Computed values

At the optB88-vdW//rev-vdW-DF2 level, the reaction Sc(N(CH3)2)3* → Sc(N(CH3)2)2* + N(CH3)2* on Al/Sc-terminated Al3Sc(111) precovered with 5.4 C2H5 per nm² (slab cell with a surface area of 2.03 nm²) (remark: the same calculation in rev-vdW-DF2 missed its lab check on clean surfaces' barriers; the layer rearranges into a higher form than its reference, and a lower one may exist; it binds differently on the clean surface) shows a ΔΔE_TS (covered − clean, each vs. gas phase) of 2.77 eV.
According to rev-vdW-DF2, the reaction Mo((CH3)3CN)2(N(CH3)2)2* → Mo((CH3)3CN)(N(CH3)2)2* + (CH3)3CN* on Si-terminated tetragonal MoSi2(112) precovered with 2.4 N(CH3)2 per nm² (slab cell with a surface area of 1.65 nm²) (remark: this method missed its lab check on clean surfaces' barriers; the surface itself rearranges; the layer rearranges into a higher form than its reference, and a lower one may exist; the clean surface was searched harder than the layer; it binds differently on the clean surface; the clean surface's value is doubtful) has a ΔΔE_TS (covered − clean, each vs. gas phase) of 1.28 eV.
At the RPBE//rev-vdW-DF2 level, the reaction Ir(EtCp)(cod)* → Ir(EtCp)* + cod* on Ir(211) precovered with 1.1 (EtCp) per nm² (1.82 nm² cell, cod: 1,5-cyclooctadiene) (remark: the layer rearranges into a higher form than its reference, and a lower one may exist; close to its periodic image, so may depend on the cell's size; the search may have missed a lower arrangement of the layer; the clean surface was searched harder than the layer; only an estimate, as no saddle converged) shows a ΔΔE_TS (covered − clean, each vs. gas phase) of 1.04 eV.
At the optB88-vdW//rev-vdW-DF2 level, the reaction SiH3CH3* → CH3* + SiH3* on Ni/Si-terminated NiSi(111) precovered with 5.2 CH3 per nm² (1.16 nm² cell) (remark: the same calculation in rev-vdW-DF2 missed its lab check on clean surfaces' barriers; the barrier may be too high, as the path starts above the reactants' lowest state; the layer rearranges into a higher form than its reference, and a lower one may exist; the clean surface was searched harder than the layer; it binds differently on the clean surface) shows a ΔΔE_TS (covered − clean, each vs. gas phase) of 0.55 eV.
According to rev-vdW-DF2, H loss from adsorbed SiHCl3 to give SiCl3* and H* on the Co/Si termination of CoSi(100) after preadsorption of 3.4 CH2CHCH2/nm² (slab cell with a surface area of 1.17 nm²) (remark: this method missed its lab check on clean surfaces' barriers; the layer rearranges into a higher form than its reference, and a lower one may exist; the clean surface's value is doubtful) has a ΔΔE_TS (covered − clean, each vs. gas phase) of 0.41 eV.
According to r2SCAN+rVV10//rev-vdW-DF2, the reaction TiCpCl3* + H* → TiCpCl2* + HCl* on Al-terminated Al3Ti(110) precovered with 17.1 H per nm² (slab cell with a surface area of 1.4 nm²) (remark: the same calculation in rev-vdW-DF2 missed its lab check on clean surfaces' barriers; the layer rearranges into a higher form than its reference, and a lower one may exist; the search may have missed a lower arrangement of the layer; the clean surface's value is doubtful; it binds differently on the clean surface) has a ΔΔE_TS (covered − clean, each vs. gas phase) of 1.50 eV.
According to rev-vdW-DF2, the reaction Ta(CH3)3Cl2* + Al* → Ta(CH3)3Cl* + AlCl* on Al-terminated Al3Ta(110) precovered with 17.2 Al per nm² (slab cell with a surface area of 1.4 nm²) (remark: this method missed its lab check on clean surfaces' barriers; a lower path, on which other bonds change too, may exist; the clean surface's value is doubtful; it binds differently on the clean surface) has a ΔΔE_TS (covered − clean, each vs. gas phase) of 0.67 eV.
According to rev-vdW-DF2, the reaction RuOF4* → RuOF3* + F* on Ru(0001) precovered with 15.7 Zn per nm² (1.02 nm² cell) (remark: this method missed its lab check on clean surfaces' barriers; the barrier may be far too high, as the path may not begin at the reactant's lowest pose; it binds differently on the clean surface) has a ΔΔE_TS (covered − clean, each vs. gas phase) of 2.00 eV.
According to rev-vdW-DF2, the reaction Rh(CH2CHCHCH2)(Cp)* → Rh(Cp)* + CH2CHCHCH2* on Rh(111) precovered with 5.7 NH per nm² (slab cell with a surface area of 1.57 nm²) (remark: this method missed its lab check on clean surfaces' barriers; the barrier may be too high, as the path starts above the reactants' lowest state; the saddle has no imaginary mode on a rigid slab; DFT didn't follow the whole path; the clean surface's value is doubtful) has a ΔΔE_TS (covered − clean, each vs. gas phase) of 2.10 eV.
At the rev-vdW-DF2 level, the reaction SiH3CH3* → SiH2CH3* + H* on Si-terminated CoSi2(111) precovered with 2.7 Me-amd per nm² (1.49 nm² cell, Me-amd: N,N'-dimethylacetamidinate) (remark: this method missed its lab check on clean surfaces' barriers; the layer has a lower arrangement that the search missed; counts from the reactant's rearranged layer; the top may be too high, as its layer is in a higher form than the reactant's; the clean surface's cell may differ in width; it binds differently on the clean surface) shows a ΔΔE_TS (covered − clean, each vs. gas phase) of 0.31 eV.
According to r2SCAN+rVV10//rev-vdW-DF2, NH3(a) → NH2(a) + H(a) on Si-terminated TaSi2(10-12) predosed to a coverage of 7.9 N atoms/nm² (slab cell with a surface area of 1.53 nm²) (remark: the same calculation in rev-vdW-DF2 missed its lab check on clean surfaces' barriers; the barrier may be too high, as the path starts above the reactants' lowest state; the surface itself rearranges; the layer rearranges into a higher form than its reference, and a lower one may exist; the search may have missed a lower arrangement of the layer; may include a further rebuilding of the surface) has a ΔΔE_TS (covered − clean, each vs. gas phase) of -0.43 eV.
At the rev-vdW-DF2 level, SiH2Cl2(ads) → SiH2Cl(ads) + Cl(ads) on Ni-terminated δ-Ni2Si(100) (axes b < a < c), Si-precovered at 13.4 nm⁻² (slab cell with a surface area of 1.05 nm²) (remark: this method missed its lab check on clean surfaces' barriers; the surface itself rearranges; it binds differently on the clean surface) shows a ΔΔE_TS (covered − clean, each vs. gas phase) of 1.24 eV.